First-principles data

[r²SCAN] alpha-quartz GeO2 in P3121, Cl on O's site next to a vacancy of O, in the lowest form on its migration path (remark: a rival form or path lies close; not checked against measurements): lowest principal value of the elastic dipole (positive if it expands the crystal) (charge +1, Fermi level at the valence band top) = -3.2 eV, middle principal value of the elastic dipole (positive if it expands the crystal) (charge +1, Fermi level at the valence band top) = 0.9 eV, highest principal value of the elastic dipole (positive if it expands the crystal) (charge +1, Fermi level at the valence band top) = 3.6 eV
[optB88-vdW//rev-vdW-DF2] the reaction Mo(NH2)(HF)F3* → Mo(NH2)F3* + HF* on Mo/N-terminated β-Mo2N(001) (remark: this method puts whole depositions too far uphill): reaction energy (each species adsorbed separately) = -0.07 eV
[HSE06 (relaxed in HSE06)] F on O's site in amorphous In2O3, at an O site originally bonded to In at 2.12 Å, In at 2.12 Å, In at 2.18 Å, In at 2.25 Å (remark: a learned potential made the glass; not checked against measurements; one site in one model): reaction energy of filling the O vacancy (negative if favourable) (from ½F2, charge 0 when empty and +1 when filled, Fermi level at the conduction band minimum) = -4.79 eV, reaction energy of filling the O vacancy (negative if favourable) (from ½F2, charge +2 when empty and +1 when filled, Fermi level at the conduction band minimum) = -4.18 eV
[HSE06] V_O+NH near the interface of amorphous HfO₂ on amorphous In₂O₃, 0.0 Å from interface 1 on the amorphous HfO₂ side (remark: one site in one model; the glass itself may hold the carrier; the passivant doesn't stay bonded at the defect; includes a wider rearrangement of the stack; its depth differs with its charge; this method missed its lab check): transition level above valence band of amorphous In2O3 (+4/+3) = 1.17 eV, transition level above valence band of amorphous In2O3 (+3/0) = 1.66 eV
[harmonic transition-state theory on rev-vdW-DF2] elementary step CH₄* → CH₃* + H* on the N-terminated (10-11) surface of ε-phase TaN (remark: this method missed its lab check on barriers): log10 of the forward rate constant in s⁻¹ (200 °C) = 10.0, log10 of the forward rate constant in s⁻¹ (300 °C) = 10.4, log10 of the forward rate constant in s⁻¹ (400 °C) = 10.7, log10 of the backward rate constant in s⁻¹ (300 °C, per site at unit coverages) = 3.0, log10 of the reaction probability per collision from the gas (300 °C) = -0.5
[CCSD(T)//ωB97X-D3(BJ)] reaction InI₂(g) + e⁻ → InI⁺(g) + I⁻(g) + e⁻ (remark: not checked against measurements): thermochemical threshold energy at 0 K = 6.73 eV
[r²SCAN] monoclinic ZrO2 in P21/c, Si on Zr's site, net spin 1 μB at charge -1 and 0 μB at charge -2 (remark: a lower electronic state was found; one charge would lose its carrier to a band; such values missed their lab check): relaxation energy (charge -1, from the geometry of charge -2) = 0.97 eV, Huang Rhys factor (charge -1, from the geometry of charge -2) = 17, effective phonon energy (charge -1, along the -1/-2 configuration coordinate) = 50 meV, relaxation energy (charge -2, from the geometry of charge -1) = 0.65 eV, Huang Rhys factor (charge -2, from the geometry of charge -1) = 13, effective phonon energy (charge -2, along the -1/-2 configuration coordinate) = 40 meV
[PBEsol] wurtzite AlN with Zn on 8.33% of the cation sites and O on 8.33% of the anion sites, cell and ions relaxed to zero stress, single Al₄₄Zn₄N₄₄O₄ SQS cell: static permittivity perpendicular to c (at fixed strain) = 8.44, static permittivity along c (at fixed strain) = 9.94
[r2SCAN+rVV10//rev-vdW-DF2] reaction Ir(MeCp)(cod)* + O* → Ir(cyclo[C(CH2)CHCHCHCH])(cod)* + OH* on Ir(111), cod: 1,5-cyclooctadiene (remark: this method puts whole depositions too far uphill): reaction energy (each species adsorbed separately) = -2.92 eV
[LAK on r2SCAN geometries] a-InGaZnO₄ (cooling rate 3 K/ps), In atom (bonded to 5 O at 2.13 to 2.19 Å), melt-quench model no. 7, without defects (remark: such values missed their lab check, which had only other elements; a learned potential made the glass; the sign means little, as η is near 1): quadrupole coupling C_Q of ¹¹⁵In = 93 MHz
[r²SCAN] cubic yttrium oxide, hydrogen in an interstitial position, defect charge of -1 (remark: such values missed their lab check): initial-state O 1s binding-energy shift from the perfect crystal (mean over 3 atoms 2.5 Å from the defect's centre) = -0.40 eV, initial-state O 1s binding-energy shift from the perfect crystal (mean over 3 atoms 2.6 Å from the defect's centre) = -0.34 eV, initial-state O 1s binding-energy shift from the perfect crystal (mean over 3 atoms 3.7 Å from the defect's centre) = -0.23 eV, initial-state O 1s binding-energy shift from the perfect crystal (mean over 2 atoms 4.1 Å from the defect's centre) = -0.27 eV
[RPBE//r2SCAN+rVV10] amorphous HfF4, reaction Hf(CH3)* + F* + Al(CH3)3(g) → Hf(CH3)2* + AlF(CH3)2(g) at a top Hf atom (originally bonded to 6 F), 1.39 nm² cell (remark: not checked against measurements; one site of one small amorphous model): reaction energy of the ligand's uptake = 0.20 eV
[PBEsol] monoclinic (P21/c) Hf0.5Zr0.5O2 with Si on 6.25% of the cation sites and uncompensated vacancies on 1.56% of the O sites, stress-free, one quasi-random Hf15Zr15Si2O63 cell (remark: not checked against measurements): shortest edge of the pseudocubic cell = 5.111 Å, middle edge of the pseudocubic cell = 5.114 Å, longest edge of the pseudocubic cell = 5.322 Å
[PBEsol] clean Ge(001)-(2×1) surface, band of the bend of GeH bonded to three Ge (2 modes per cell) at the reacting site after the step Si2H6(g) → Si2H5* + H* (at neighbouring atoms of two dimers in one row (bare Ge and bare Ge)), cell area 2.6 nm² (remark: the product may have lower forms): harmonic wavenumber (intensity-weighted mean) = 526 cm-1
[rev-vdW-DF2] VSi₂ (vanadium disilicide) in P6₂22, (10-11) facet, outer planes as cut: VSi/V/VSi/Si at depths of 0.0/0.6/1.1/1.7 Å (remark: not checked against measurements): surface energy (at mid-range chemical potentials) = 2.9 J/m2, surface energy (Si-poor limit) = 2.7 J/m2, surface energy (Si-rich limit) = 3.0 J/m2
[HSE06-D3//r2SCAN+rVV10] BuNH2 adsorbed on α-cristobalite SiO2(101) with 2.4 OSiMe3 and 2.4 OH per nm², non-dissociative adsorption, θ = 0.61 nm⁻² (remark: not checked against measurements; one of several forms of this termination): adsorption energy (negative if bound) = -0.93 eV
[harmonic transition-state theory on rev-vdW-DF2] dissociation of adsorbed SiO into adsorbed O and Si atoms on the Si-terminated (111) surface of C54-TiSi₂ (remark: this method missed its lab check on barriers; the surface itself rearranges): log10 of the backward rate constant in s⁻¹ (300 °C, per site at unit coverages) = 9.5
[RPBE on r2SCAN geometries] Al on Ru's site in amorphous Ru72B28, mean over sites (remark: not checked against measurements; a learned potential made the glass; sites were chosen for an easy hop of the host's atom): barrier to hop into a neighbouring Ru vacancy = 0.29 eV
[PBEsol] [-111] symmetric tilt GB Σ13(431) of fcc-Al (remark: not checked against measurements): work of separation = 1.79 J/m²
[r2SCAN-D4//ωB97X-D3(BJ)] gas-phase reaction HfCpCl3 + SiF(OH)(OSiH3)2 → Hf(OSiF(OSiH3)2)Cl3 + CpH, second reactant: a molecular model of a silanol beside a fluoride; surface modeled: silica (remark: not checked against measurements; another of the model's groups binds in the highest saddle, which may lie too low): activation enthalpy at 298 K (from separated reactants, singlet path) = 36.4 kJ/mol
[transition-state theory on HSE06-D3(BJ)//r2SCAN+rVV10] β-Si3N4(0001) with 6.0 OH and 6.0 NH per nm², reaction O-H* + SiMe3(NMe2) → O-SiMe3* + HNMe2 (SiMe3(NMe2) = (dimethylamino)trimethylsilane), 1.50 nm² cell, gas at 10 Pa (remark: not checked against measurements; the slab has a lower form): Arrhenius activation energy of desorption of the gaseous product (250 °C) = 0.37 eV, log10 of the rate constant of desorption of the gaseous product in s⁻¹ (250 °C) = 12.7
[RPBE//rev-vdW-DF2] dissociation of adsorbed H₂ into 2 adsorbed H atoms on Mo(110) at a H precoverage of 8.0 nm⁻², surface cell area 1.12 nm² (remark: it may split as it lands): activation barrier from the adsorbed reactant = 0.07 eV
[r2SCAN+rVV10] bare W(110) slab, tetrakis(dimethylamido)hafnium adsorbed on a full inhibitor layer of butyl(dimethylamino)dimethylsilane (bound by SiMe2(nBu)(NMe2) → SiC8H20N* + ½ H2; 2.0 per nm²), 1.48 nm² supercell (remark: not checked against measurements): molecular adsorption energy (negative if bound) = -0.92 eV
[r2SCAN+rVV10] free-standing TiO₂(001) thin film (rutile, P42/mnm, 10 cation layers), 2×2 cell, with 2 × (O replaced by 2 F) on each face per 84 Å² cell (remark: not checked against measurements; the k-mesh can miss a band edge): electron affinity (from the bulk band edge, mean of both faces) = 5.38 eV
[r2SCAN+rVV10//rev-vdW-DF2] CH3NC(CH2)NCH3 adsorbed on Si-terminated MnP-type RhSi(011) (axes b < a < c) (remark: the same calculation in rev-vdW-DF2 missed its lab check): formation energy (against CH4(g), NH3(g) and H2(g)) = 4.07 eV
[PBEsol on HSE06 geometries] SiO₂ on InGaZnO₄ (both amorphous), O vacancy with added Cl (charge +1; 0.6 Å into the amorphous InGaZnO4 from the interface; nearest its centre are Cl at 0.0 Å, Si at 2.1 Å and Ga at 2.6 Å) in a stack (remark: atoms' shifts narrowly missed their lab check; one small model of the interface; includes a wider rearrangement of the stack): initial-state Si 2p binding-energy shift caused by the defect (one atom 3.5 Å from the defect's centre) = 0.37 eV, initial-state Zn 2p binding-energy shift caused by the defect (one atom 3.7 Å from the defect's centre) = 0.13 eV
[PBEsol] Y2Ni2In in P4/mbm, r2SCAN structure: product ρλ of resistivity and mean free path (constant mean free path, along a) = 16.6 ×10⁻¹⁶ Ω m², product ρλ of resistivity and mean free path (constant mean free path, along c) = 12.7 ×10⁻¹⁶ Ω m², product ρλ of resistivity and mean free path (constant mean free path, from the conductivity's mean over directions) = 15.1 ×10⁻¹⁶ Ω m²
[rev-vdW-DF2] dissociation of adsorbed SiH₄ to adsorbed SiH₃ and H on Rh(111) with 1.9 preadsorbed acetylacetonate ligands per nm², 1.57 nm² cell, acac: acetylacetonate (remark: the saddle is mainly another motion than the bond's breaking): Si-H distance in the transition state (breaking bond) = 1.57 Å, magnitude of the transition state's imaginary frequency (rigid slab) = 65 cm-1, net Bader charge on the adsorbate in the transition state = 0.12 e, zero-point correction to the forward barrier = 0.01 eV
[ωB97M-V/SMD//B3LYP-D4] the aqueous reaction H2O + SiH(OH)(GeH3)2 → Si(OH)2(GeH3)2 + H2, undissociated molecules at 1 mol/L in pure water, no explicit solvent (remark: checked against only a few measurements): Gibbs energy of reaction at 25 °C = -76.1 kJ/mol, electronic energy of reaction = -62.7 kJ/mol
[r2SCAN+rVV10] a shorted capacitor of tetragonal (P4mm) BaTiO3 (001) between Ir(001) electrodes, 16 cation planes thick, ending in TiO2 below and BaO above, fcc Ir strained to fit the film, abrupt single-domain model, polarized toward the top interface, planes counted from the interface that the polarization points away from (remark: not checked against measurements): mean cation Bader charge in cation plane 1 = 2.14 e, mean cation Bader charge in cation plane 2 = 1.57 e, mean cation Bader charge in cation plane 3 = 2.28 e, mean cation Bader charge in cation plane 4 = 1.56 e, mean cation Bader charge in cation plane 5 = 2.28 e, mean cation Bader charge in cation plane 6 = 1.56 e
[PBEsol on r2SCAN geometries] CdS in F-43m, extrinsic stacking fault on (111) (remark: not checked against measurements): fault energy = -7.0 mJ/m²
[transition-state theory on optB88-vdW//r2SCAN+rVV10] clean (100) surface of TiN, reaction MoCl5 → MoCl4* + Cl* at a full inhibitor layer of 1,2,4-triazole (bound by triazole → C2H2N3* + ½ H2; 5.6 per nm²), less one molecule per cell,, 1.78 nm² surface unit cell, gas-phase pressure of 10 Pa (remark: not checked against measurements; from a constrained structure, not a true saddle; with estimated vibrations): log10 of the reverse rate constant in s⁻¹ (400 °C) = 12.1, log10 of the forward rate per site in s⁻¹, ignoring the reverse reaction (400 °C) = 4.1